We ran DFT (r2SCAN) on the (211) surface of Zr4Pt2N in Fd-3m and found that its surface energy σ is 2.1 J/m^2.
When the (001) surface of TlBi in P21/m is calculated with RPBE, the work function φ is 3.5 eV.
When the (110) AcC2 surface in I4/mmm, no. 139 is calculated with r2SCAN+rVV10, the surface energy σ is 0.8 J/m^2.
We ran DFT (r2SCAN) on the (110) Sr2MgTeO6 surface in C2/m, no. 12 (remark: about 2.2 eV more on a face of like energy) and found that its χ (semilocal DFT) is 1.01 eV and its semilocal IP is 4.69 eV.
We ran RPBE on the (0001) LaMg2Ni9 surface in R-3m, no. 166 (slab: large) and found that its O adsorption energy (RPBE) is -0.93 eV, its DFT-RPBE OH adsorption energy is -0.83 eV and its RPBE-calculated ΔE_ads(O) − ΔE_ads(OH) is -0.10 eV.
We ran DFT (r2SCAN) on the (110) BaGa2O3S surface in Imm2, no. 44 and found that its surface energy σ is 1.0 J/m^2.
We ran DFT (r2SCAN) on Ta11Ir4 in P4_2/mnm, no. 136 and found that its modulus of rigidity (G) is 118 GPa and its Young's modulus E is 308 GPa.
When ScNiB2 in Pnma is calculated with DFT (r2SCAN), the density is 5.05 g/cm^3, the decomposition energy ΔEd (compound minus competing phases) is 34 meV atom⁻¹, the cohesion energy is 5.96 eV per atom and the Fermi-level density of states is 0.35 per eV per atom.